Relaxed structures from a DFT study of interstitial O near the interface of amorphous HfO2 on amorphous InGa3Zn2O8

They can include metastable forms and reference structures, such as a clean host or a free molecule. Learned potentials proposed many of the starting structures, and made any amorphous part.

A periodic cell (Ga30Hf40In10O161Zn20, charge -2), relaxed in r2SCAN:
261
Lattice="11 0 0 0 11 0 0 0 25.96" pbc="T T T"
O 6.288 8.381 0.055
O 2.157 1.412 0.439
O 4.423 5.836 0.639
Ga 1.812 9.355 0.564
O 4.706 0.023 0.66
Zn 4.06 1.952 0.675
Ga 0.824 4.38 0.68
O 0.546 8.039 0.764
O 3.507 8.541 0.887
In 8.941 2.65 1.027
O 10.421 5.71 0.964
In 9.862 10.436 1.219
O 7.748 10.05 1.35
Zn 6.639 0.75 1.46
O 1.941 5.507 1.822
O 7.141 5.643 1.843
Zn 7.193 8.119 1.781
O 0.998 10.457 1.89
Ga 4.495 9.775 2.073
Ga 1.647 1.367 2.217
O 6.929 2.581 2.17
Ga 0.627 6.82 2.228
O 0.865 3.168 2.284
O 9.005 7.644 2.286
O 9.616 1.131 2.421
In 3.598 6.745 2.435
O 3.461 2.146 2.515
Ga 8.909 5.73 2.571
Zn 6.009 4.254 2.689
O 9.28 3.893 2.764
Zn 2.752 3.898 2.888
O 5.277 8.117 2.886
O 5.776 0.007 3.116
O 1.841 7.938 3.061
O 3.293 10.26 3.368
O 4.365 4.921 3.501
O 10.718 5.985 3.621
Ga 1.492 9.668 3.685
Zn 8.051 2.745 3.833
Ga 0.104 4.139 3.784
Zn 4.194 0.953 3.864
O 1.297 0.875 4.07
O 10.49 9.661 4.126
In 10.234 0.775 4.427
O 8.297 6.086 4.391
In 9.272 7.952 4.401
Ga 6.934 10.65 4.447
O 1.87 4.237 4.681
Ga 5.62 7.941 4.699
O 7.279 8.886 4.66
O 6.648 3.643 4.897
O 3.418 6.885 4.914
O 8.183 0.983 4.954
O 10.276 2.977 5.01
Ga 3.422 5.083 5.242
O 3.84 1.862 5.46
Ga 7.252 5.23 5.55
O 1.751 9.418 5.589
O 5.913 6.462 5.703
O 6.063 0.19 5.991
In 1.981 1.244 6.057
Zn 5.191 2.981 6.13
Ga 2.821 8.075 6.122
O 4.662 8.729 6.3
O 9.821 7.909 6.442
Zn 0.056 9.372 6.547
O 10.92 0.378 6.559
Ga 7.58 1.093 6.796
Ga 10.53 3.398 6.773
O 4.164 4.543 6.866
Ga 4.828 10.423 7.082
O 1.143 2.695 7.317
O 10.563 5.139 7.313
O 7.958 5.196 7.276
O 3.118 0.009 7.44
Zn 5.681 7.253 7.403
O 6.417 2.35 7.523
O 9.178 2.309 7.574
Ga 9.165 6.629 7.577
O 2.099 7.47 7.72
O 8.42 10.739 7.797
Ga 10.042 0.603 8.228
Zn 0.971 5.924 8.242
O 7.443 7.657 8.205
O 5.842 10.428 8.612
In 7.771 3.604 8.668
O 0.422 9.857 8.654
Ga 4.255 4.66 8.787
Ga 7.497 9.421 8.844
O 4.594 6.657 8.883
Ga 2.246 10.324 8.909
Zn 1.813 2.664 9.034
Zn 5.505 1.554 9.143
O 3.824 2.86 9.157
O 10.235 6.916 9.192
Ga 2.897 7.39 9.459
O 6.059 4.608 9.599
O 2.406 5.469 9.589
O 3.507 9.174 9.613
O 1.989 0.776 9.973
O 7.225 2.03 10.046
Ga 10.752 8.703 9.99
O 9.959 1.012 10.057
O 8.978 9.33 10.129
In 6.36 6.638 10.181
O 8.898 4.159 10.439
O 6.461 8.826 10.468
Ga 9.593 5.874 10.648
O 1.366 7.846 10.589
Ga 4.923 9.906 10.678
O 4.895 0.73 10.775
O 1.153 3.147 10.756
Ga 8.34 0.917 11.005
Zn 0.543 0.446 11.162
In 3.354 1.996 11.216
O 8.183 6.852 11.166
Ga 1.858 4.81 11.407
Zn 7.21 3.454 11.521
O 3.555 4.031 11.683
O 10.998 5.332 11.673
Ga 7.983 8.792 11.681
O 0.102 9.607 11.85
O 5.094 6.699 11.852
In 10.274 3.137 12.006
O 7.717 10.663 12.198
O 4.592 9.418 12.403
O 8.334 2.095 12.484
Ga 4.744 5.08 12.518
Ga 1.139 8.038 12.483
O 10.962 1.286 12.813
O 2.115 6.316 12.81
O 2.784 0.919 12.899
O 6.225 4.107 12.951
Zn 5.709 8.061 13.204
O 1.272 3.712 13.327
O 10.593 7.411 13.391
O 7.615 8.219 13.365
Zn 10.35 10.405 13.453
Zn 3.471 10.215 13.631
O 9.69 4.196 13.779
Hf 0.23 5.516 13.861
O 2.12 8.617 14.028
Hf 7.389 0.785 14.081
Hf 1.548 1.929 14.1
O 4.283 5.237 14.356
Zn 8.914 7.439 14.556
O 5.698 2 14.677
Hf 3.157 6.912 14.708
O 8.905 10.666 14.725
Hf 5.706 3.991 15.034
O 4.891 7.934 14.952
O 0.507 10.79 15.036
O 8.436 2.121 15.319
O 6.109 10.596 15.263
O 1.625 5.667 15.36
O 3.008 2.444 15.474
O 3.28 10.576 15.512
O 7.288 5.047 15.552
O 10.028 5.954 15.584
O 0.361 2.191 15.733
Hf 9.099 4.082 15.791
Hf 9.911 0.84 16.109
Hf 4.576 0.985 16.115
O 7.897 7.878 16.146
Hf 1.533 9.445 16.131
Hf 6.109 8.846 16.449
O 2.658 7.663 16.587
O 10.947 8.11 16.677
O 5.359 3.887 17
O 10.91 4.118 17.028
Hf 1.785 2.994 17.139
Hf 0.646 6.212 17.091
O 5.413 7.153 17.535
O 10.039 10.372 17.496
O 5.907 1.177 17.61
O 8.39 4.25 17.677
Hf 9.076 8.475 17.743
Hf 6.791 5.601 17.8
O 2.084 10.113 17.843
O 9.452 1.818 17.879
O 3.444 1.861 17.866
O 4.873 9.687 17.915
O 7.424 9.662 17.921
O 2.13 4.827 18.009
O 0.972 1.799 18.512
Hf 3.605 8.061 18.45
O 8.167 6.815 18.662
Hf 5.223 2.817 18.818
Hf 10.014 3.619 18.89
O 10.674 5.742 18.877
O 1.569 7.496 18.964
Hf 6.34 10.915 19.25
Hf 9.986 0.402 19.263
Hf 2.615 0.485 19.3
O 5.997 4.752 19.389
O 10.047 8.391 19.526
O 3.76 6.462 19.697
O 6.863 2.074 19.801
Hf 1.697 5.611 19.935
O 4.568 0.911 19.956
O 3.182 9.415 20.051
O 0.706 10.762 20.114
O 8.292 10.775 20.127
O 8.762 4.477 20.207
O 0.638 3.895 20.323
O 4.111 3.441 20.421
Hf 9.384 6.43 20.446
O 9.787 2.058 20.488
Hf 0.849 8.764 20.552
O 6.075 9.694 20.927
O 2.287 1.64 21.021
Hf 4.647 5.305 21.215
Hf 7.554 3.233 21.313
O 0.311 6.749 21.256
O 7.993 7.593 21.315
Hf 0.486 2.253 21.568
O 2.557 5.55 21.748
Hf 4.291 8.994 21.841
Hf 8.092 9.547 21.802
O 10.207 9.412 21.889
Hf 4.066 2.015 22.008
O 6.545 4.853 21.967
O 5.236 7.136 22.026
O 2.207 8.386 22.107
O 6.083 2.14 22.439
O 4.067 10.926 22.437
O 9.03 5.553 22.46
O 4.152 3.996 22.928
O 0.53 0.758 23.03
Hf 7.212 6.579 22.976
O 8.487 2.813 23.051
Hf 1.511 6.722 23.096
O 0.273 3.311 23.213
O 8.601 10.698 23.441
O 7.204 8.597 23.499
Hf 10.595 10.147 23.817
O 3.053 1.69 23.881
Hf 9.601 4.339 24.001
O 0.279 8.189 23.994
O 4.323 8.932 23.951
O 0.143 5.721 24.337
O 3.059 6.419 24.349
O 5.981 0.263 24.402
Hf 6.871 2.164 24.361
O 5.784 5.936 24.469
Hf 3.875 10.869 24.466
Hf 1.053 1.879 24.763
Hf 3.94 4.534 24.821
O 8.465 6.306 24.784
O 2.018 10.148 24.909
Hf 7.405 9.938 25.092
O 7.985 3.76 25.339
Hf 4.636 7.469 25.315
O 5.23 2.974 25.429
O 2.175 3.848 25.445
Hf 10.189 7.219 25.409
O 9.371 9.161 25.425
O 10.696 0.476 25.466
O 10.598 3.21 25.718
O 7.891 1.105 25.799
Zn 7.027 5.404 25.927

A periodic cell (Ga30Hf40In10O161Zn20, charge -2), relaxed in r2SCAN:
261
Lattice="11 0 0 0 11 0 0 0 25.96" pbc="T T T"
O 2.716 1.369 0.028
O 0.175 1.077 0.127
Ga 0.847 4.869 0.174
Ga 1.812 9.311 0.521
O 4.509 5.723 0.701
O 4.627 10.814 0.673
O 10.268 5.848 0.931
O 0.421 8.137 0.872
O 3.426 8.399 0.902
Zn 4.608 1.852 0.957
In 9.655 2.333 0.996
O 7.651 9.926 1.339
Ga 1.609 1.263 1.605
Zn 7.156 0.802 1.74
O 1.812 5.497 1.675
O 7.178 5.788 1.7
Zn 7.076 7.916 1.752
In 9.764 9.822 1.774
O 1.214 10.428 1.908
Zn 5.644 4.54 1.996
O 6.205 2.624 2.073
Ga 4.569 9.735 2.15
O 0.679 2.885 2.216
Ga 0.508 6.784 2.274
O 8.996 7.724 2.324
O 3.247 1.974 2.408
In 3.458 6.734 2.422
O 9.254 0.837 2.482
O 9.018 3.692 2.543
Ga 8.913 5.6 2.488
Zn 2.635 3.766 2.725
O 5.25 8.012 2.852
O 5.806 0.048 3.1
O 1.724 7.866 3.136
O 4.225 4.881 3.369
Zn 7.533 2.924 3.499
O 10.618 5.726 3.518
O 3.443 10.044 3.587
Ga 0.132 3.944 3.714
Ga 1.56 9.697 3.744
Zn 4.05 0.92 3.833
O 10.3 9.592 3.897
O 1.206 0.605 4.219
O 8.217 5.997 4.287
In 10.134 0.747 4.45
O 1.852 4.199 4.542
In 9.058 7.926 4.466
Ga 6.806 10.587 4.532
Ga 5.424 7.822 4.71
O 7.092 8.807 4.734
O 3.463 6.846 4.891
O 8.105 0.841 5.031
O 10.277 2.902 4.979
O 6.675 3.486 5.09
Ga 3.416 4.992 5.143
O 3.72 1.897 5.404
Ga 7.235 5.146 5.528
O 1.581 9.21 5.608
O 5.902 6.375 5.713
O 5.909 0.17 6.041
In 1.902 1.19 6.071
Ga 2.75 7.966 6.14
Zn 5.104 2.898 6.166
O 4.573 8.627 6.371
O 9.713 7.886 6.452
O 10.796 0.283 6.629
Ga 10.468 3.376 6.735
Zn 0.005 9.297 6.709
Ga 7.474 1.075 6.787
O 4.07 4.505 6.835
Ga 4.743 10.321 7.133
O 1.064 2.65 7.316
O 10.533 5.116 7.275
O 7.928 5.17 7.272
Zn 5.668 7.176 7.408
O 3.029 10.927 7.424
O 6.328 2.301 7.585
O 9.111 2.315 7.563
Ga 9.127 6.581 7.603
O 2.053 7.367 7.741
O 8.287 10.754 7.886
Ga 9.914 0.635 8.231
Zn 0.934 5.829 8.27
O 7.397 7.612 8.26
In 7.714 3.578 8.663
O 0.417 9.741 8.694
O 5.742 10.341 8.673
Ga 4.214 4.628 8.767
O 4.557 6.606 8.896
Ga 7.446 9.381 8.896
Ga 2.2 10.271 8.929
Zn 1.765 2.63 9.022
Zn 5.466 1.506 9.178
O 3.772 2.838 9.159
O 10.201 6.856 9.203
Ga 2.854 7.335 9.476
O 6.027 4.579 9.602
O 2.368 5.419 9.614
O 3.453 9.119 9.642
O 1.955 0.743 9.965
Ga 10.729 8.637 10.031
O 9.916 0.983 10.063
O 7.193 2.003 10.073
In 6.331 6.61 10.197
O 8.966 9.271 10.168
O 8.877 4.126 10.439
O 6.447 8.799 10.525
O 1.328 7.78 10.631
Ga 9.562 5.84 10.674
Ga 4.886 9.873 10.672
O 4.85 0.703 10.805
O 1.131 3.105 10.762
Ga 8.311 0.899 11.031
Zn 0.504 0.422 11.15
In 3.302 1.974 11.214
O 8.151 6.808 11.21
Ga 1.838 4.763 11.426
Zn 7.181 3.441 11.504
O 3.541 4.001 11.71
O 10.985 5.308 11.686
Ga 7.977 8.755 11.724
O 5.062 6.687 11.865
O 0.112 9.596 11.891
In 10.242 3.136 12.02
O 7.728 10.64 12.235
O 4.557 9.394 12.408
O 8.303 2.091 12.507
Ga 4.718 5.067 12.535
Ga 1.139 8.027 12.516
O 10.925 1.276 12.8
O 2.125 6.31 12.846
O 2.745 0.907 12.91
O 6.245 4.144 12.937
Zn 5.692 8.051 13.207
O 1.269 3.702 13.311
O 10.586 7.391 13.409
O 7.603 8.195 13.415
Zn 10.359 10.408 13.478
Zn 3.466 10.224 13.637
O 9.691 4.211 13.8
Hf 0.256 5.51 13.874
Hf 7.396 0.795 14.094
Hf 1.495 1.908 14.102
O 2.107 8.62 14.074
O 4.335 5.244 14.391
Zn 8.896 7.362 14.581
O 5.694 2.03 14.68
Hf 3.183 6.914 14.731
O 8.931 10.683 14.749
Hf 5.82 4.031 15.015
O 4.912 7.95 14.98
O 0.57 10.898 15.066
O 8.402 2.132 15.344
O 6.122 10.619 15.268
O 1.666 5.647 15.377
O 2.939 2.393 15.487
O 7.402 5.069 15.55
O 3.322 10.566 15.53
O 10.092 5.943 15.618
O 0.225 2.35 15.665
Hf 9.21 4.038 15.829
Hf 9.919 0.881 16.116
Hf 4.594 1.008 16.113
Hf 1.563 9.48 16.144
O 7.931 7.86 16.199
Hf 6.158 8.877 16.455
O 2.673 7.672 16.606
O 10.982 8.139 16.684
O 5.428 3.967 16.981
Hf 1.81 3.039 17.13
O 10.982 4.164 17.108
Hf 0.706 6.248 17.098
O 10.133 10.41 17.492
O 5.95 1.23 17.591
O 5.463 7.214 17.552
O 8.457 4.315 17.7
Hf 6.876 5.676 17.771
Hf 9.137 8.524 17.76
O 3.506 1.933 17.866
O 9.49 1.872 17.88
O 4.943 9.744 17.936
O 7.498 9.733 17.899
O 2.184 10.072 17.874
O 2.206 4.871 18.005
O 1.034 1.74 18.421
Hf 3.655 8.132 18.455
O 8.231 6.885 18.702
Hf 5.283 2.893 18.772
Hf 10.054 3.684 18.926
O 10.742 5.822 18.907
O 1.635 7.559 18.994
Hf 6.41 10.983 19.239
Hf 10.072 0.446 19.252
Hf 2.684 0.524 19.282
O 6.092 4.816 19.372
O 10.122 8.495 19.557
O 3.821 6.511 19.672
O 6.92 2.14 19.77
Hf 1.775 5.659 19.926
O 4.633 0.967 19.953
O 3.244 9.465 20.107
O 0.784 10.811 20.13
O 8.363 10.852 20.125
O 0.744 3.917 20.26
O 8.853 4.561 20.263
O 4.173 3.523 20.368
O 9.898 2.109 20.453
Hf 9.451 6.539 20.468
Hf 0.954 8.821 20.553
O 2.349 1.674 20.982
O 6.138 9.82 20.963
Hf 4.736 5.385 21.177
Hf 7.581 3.308 21.283
O 0.391 6.827 21.27
O 8.07 7.75 21.331
Hf 0.572 2.325 21.556
O 2.633 5.639 21.744
Hf 8.128 9.696 21.847
Hf 4.176 2.065 21.941
O 6.645 4.977 21.937
Hf 4.35 9.125 21.923
O 5.279 7.241 22.034
O 10.288 9.564 21.961
O 2.262 8.476 22.171
O 4.157 0.021 22.522
O 6.196 2.204 22.451
O 9.128 5.748 22.47
O 4.284 4.079 22.837
O 8.658 2.859 22.922
Hf 7.231 6.729 22.953
O 0.426 3.549 23.087
Hf 1.593 6.796 23.09
O 0.457 0.964 23.184
O 7.21 8.751 23.497
O 8.662 10.82 23.523
O 3.072 1.862 23.663
Hf 10.679 10.214 23.826
Hf 9.645 4.396 23.883
O 0.229 8.209 23.948
O 4.278 9.047 24.063
Hf 7.029 2.206 24.377
O 5.781 5.989 24.439
O 3.095 6.437 24.377
O 6.001 0.362 24.546
O 0.28 5.829 24.514
Hf 3.804 0.055 24.603
Hf 1.271 2.172 24.704
Hf 4.118 4.526 24.738
O 8.449 6.535 24.731
O 1.856 10.136 24.851
O 8.045 3.878 25.117
Hf 7.413 10.025 25.171
O 5.361 3.01 25.343
Hf 4.622 7.532 25.317
O 2.286 3.941 25.357
Hf 10.128 7.375 25.399
O 10.69 3.497 25.528
O 9.52 9.411 25.512
Zn 7.153 5.448 25.787
O 8.046 1.209 25.883
O 6.33 8.331 25.936

A periodic cell (Ga30Hf40In10O161Zn20), relaxed in r2SCAN:
261
Lattice="11 0 0 0 11 0 0 0 25.96" pbc="T T T"
O 6.225 8.447 0.007
Ga 0.86 4.851 0.139
O 7.907 1.859 0.393
O 0.649 1.398 0.469
Ga 1.784 9.397 0.552
O 4.324 0.014 0.68
O 4.489 5.768 0.742
O 10.268 5.866 0.933
O 0.395 8.183 0.88
O 3.407 8.479 0.902
Zn 4.804 1.916 0.989
O 7.77 10.005 1.216
In 9.86 2.542 1.254
O 1.809 5.537 1.634
O 7.166 5.865 1.679
Zn 7.058 7.992 1.738
In 9.825 9.791 1.8
Zn 7.301 0.758 1.914
Zn 5.659 4.619 2.05
O 1.085 10.401 1.971
Ga 4.49 9.782 2.093
Ga 1.453 1.308 2.19
O 3.179 2.061 2.206
Ga 0.504 6.795 2.248
O 6.097 2.696 2.253
In 3.455 6.787 2.449
O 8.952 7.79 2.36
O 9.374 0.859 2.485
O 0.626 3.079 2.475
Ga 8.864 5.682 2.549
O 8.909 3.798 2.639
Zn 2.624 3.874 2.735
O 5.228 8.095 2.853
O 5.814 0.037 3.033
O 1.72 7.868 3.138
O 4.219 4.952 3.395
O 3.372 10.197 3.502
Zn 7.485 2.969 3.605
O 10.578 5.869 3.568
Zn 4.105 1.056 3.71
Ga 1.529 9.669 3.742
Ga 0.153 4.146 3.954
O 10.313 9.632 3.973
O 1.18 0.766 4.098
O 8.151 6.069 4.318
In 10.089 0.796 4.52
In 9.053 7.965 4.51
O 1.892 4.356 4.601
Ga 6.743 10.623 4.556
Ga 5.419 7.861 4.718
O 7.076 8.858 4.752
O 3.482 6.954 4.886
O 8.036 0.929 4.98
O 10.251 2.983 5.058
O 6.635 3.545 5.174
Ga 3.48 5.101 5.19
O 3.683 2.003 5.273
Ga 7.212 5.199 5.588
O 1.624 9.331 5.603
O 5.857 6.411 5.737
O 5.852 0.271 6.018
In 1.916 1.257 6.034
Zn 5.055 2.913 6.203
Ga 2.768 8.054 6.16
O 4.582 8.704 6.38
O 9.743 7.911 6.47
O 10.817 0.332 6.571
Zn 0.017 9.327 6.692
Ga 7.463 1.139 6.789
Ga 10.444 3.403 6.828
O 4.061 4.54 6.864
Ga 4.741 10.388 7.153
O 1.058 2.658 7.329
O 7.942 5.206 7.305
O 10.54 5.156 7.302
O 3.03 0.024 7.41
Zn 5.665 7.247 7.427
O 6.307 2.336 7.602
O 9.086 2.319 7.586
Ga 9.127 6.629 7.638
O 2.04 7.436 7.728
O 8.307 10.767 7.803
Ga 9.929 0.629 8.22
O 7.412 7.658 8.233
Zn 0.941 5.879 8.284
In 7.69 3.614 8.691
O 0.393 9.82 8.67
O 5.778 10.409 8.654
Ga 4.202 4.668 8.795
O 4.554 6.66 8.896
Ga 7.452 9.424 8.869
Ga 2.195 10.336 8.909
Zn 1.777 2.658 9.031
Zn 5.466 1.545 9.203
O 3.773 2.865 9.158
O 10.212 6.906 9.223
Ga 2.863 7.392 9.463
O 6.007 4.619 9.608
O 2.38 5.461 9.606
O 3.468 9.182 9.574
O 1.952 0.776 9.979
O 9.92 1.008 10.05
Ga 10.725 8.69 10.024
O 7.188 2.045 10.093
O 8.951 9.332 10.137
In 6.328 6.639 10.198
O 8.874 4.158 10.449
O 6.431 8.822 10.493
O 1.351 7.836 10.607
Ga 9.565 5.869 10.685
Ga 4.878 9.896 10.671
O 4.853 0.719 10.812
O 1.138 3.142 10.767
Ga 8.313 0.921 11.015
Zn 0.499 0.44 11.153
In 3.312 1.996 11.219
O 8.156 6.854 11.189
Ga 1.852 4.803 11.422
Zn 7.223 3.462 11.553
O 3.549 4.021 11.698
O 10.984 5.323 11.692
Ga 7.959 8.796 11.693
O 5.071 6.684 11.869
O 0.089 9.596 11.856
In 10.269 3.138 12.014
O 7.689 10.67 12.207
O 4.516 9.368 12.38
O 8.344 2.092 12.504
Ga 4.743 5.061 12.53
Ga 1.142 8.031 12.497
O 10.96 1.282 12.818
O 2.114 6.313 12.823
O 2.788 0.916 12.916
O 6.257 4.139 12.978
Zn 5.69 8.061 13.184
O 1.282 3.711 13.331
O 10.591 7.4 13.405
O 7.593 8.235 13.383
Zn 10.362 10.393 13.46
Zn 3.451 10.208 13.627
O 9.704 4.188 13.808
Hf 0.248 5.508 13.874
Hf 7.404 0.794 14.073
Hf 1.545 1.924 14.092
O 2.107 8.607 14.058
O 4.304 5.226 14.378
Zn 8.923 7.432 14.525
O 5.716 2.015 14.683
Hf 3.18 6.907 14.705
O 8.914 10.659 14.719
Hf 5.752 4.004 15.04
O 4.917 7.928 14.959
O 0.538 10.794 15.034
O 6.114 10.599 15.247
O 8.451 2.121 15.326
O 1.665 5.651 15.365
O 3.018 2.417 15.48
O 3.295 10.556 15.522
O 7.342 5.043 15.603
O 10.076 5.933 15.617
O 0.373 2.2 15.737
Hf 9.148 4.06 15.813
Hf 9.934 0.834 16.083
Hf 4.594 0.97 16.089
O 7.948 7.856 16.141
Hf 1.558 9.447 16.141
Hf 6.166 8.843 16.403
O 2.703 7.658 16.593
O 10.996 8.091 16.685
O 5.4 3.938 17.023
Hf 1.827 2.976 17.131
O 10.967 4.108 17.056
Hf 0.696 6.196 17.081
O 5.487 7.168 17.544
O 10.131 10.361 17.465
O 5.945 1.198 17.578
O 8.449 4.248 17.727
Hf 9.135 8.473 17.714
Hf 6.859 5.604 17.793
O 9.52 1.819 17.854
O 3.493 1.854 17.867
O 4.939 9.701 17.894
O 7.496 9.687 17.861
O 2.143 10.068 17.887
O 2.195 4.8 18.005
Hf 3.691 8.061 18.422
O 1.044 1.759 18.534
O 8.251 6.823 18.661
Hf 5.266 2.821 18.781
Hf 10.072 3.626 18.896
O 10.764 5.738 18.906
O 1.661 7.483 18.966
Hf 10.079 0.4 19.216
Hf 6.404 10.925 19.171
Hf 2.677 0.477 19.294
O 6.113 4.721 19.425
O 10.135 8.409 19.513
O 3.846 6.426 19.648
O 6.913 2.068 19.762
Hf 1.789 5.591 19.912
O 4.625 0.92 19.965
O 3.266 9.404 20.076
O 8.364 10.778 20.065
O 0.773 10.773 20.166
O 0.743 3.869 20.328
O 8.89 4.518 20.285
O 9.877 2.054 20.416
O 4.173 3.433 20.412
Hf 9.475 6.491 20.441
Hf 0.971 8.752 20.489
O 6.122 9.717 20.86
O 2.362 1.567 21.114
Hf 7.576 3.275 21.221
Hf 4.737 5.317 21.167
O 0.418 6.765 21.256
O 8.013 7.624 21.278
Hf 0.557 2.238 21.515
O 2.667 5.581 21.736
Hf 8.076 9.568 21.71
Hf 4.372 9.044 21.86
O 10.295 9.368 21.876
Hf 4.188 2.005 21.982
O 6.63 4.91 21.973
O 5.255 7.168 22.009
O 2.287 8.431 22.123
O 6.205 2.167 22.473
O 9.147 5.755 22.521
O 4.269 10.967 22.523
O 8.717 2.779 22.818
O 4.232 3.964 22.89
Hf 7.212 6.669 22.958
O 0.518 3.417 23.121
Hf 1.636 6.759 23.059
O 0.413 0.899 23.221
O 8.668 10.657 23.341
O 7.066 8.722 23.388
Hf 10.644 10.104 23.667
Hf 9.698 4.302 23.772
O 3.165 1.709 23.998
O 0.404 8.208 23.997
O 4.219 8.933 24.019
Hf 7.084 2.232 24.323
O 3.076 6.352 24.412
O 0.283 5.775 24.471
O 5.764 5.976 24.469
Hf 3.954 10.877 24.565
O 6.091 0.342 24.688
Hf 1.269 2.113 24.683
O 7.974 4.046 24.822
Hf 4.122 4.477 24.77
O 8.382 6.796 24.773
Hf 7.502 9.923 25.046
O 1.93 10.392 24.992
O 8.546 1.031 25.282
O 5.402 3.025 25.397
O 2.307 3.801 25.45
Hf 10.179 7.352 25.364
Hf 4.604 7.464 25.352
O 9.592 9.402 25.401
O 10.63 3.494 25.521
Zn 7.23 5.509 25.782
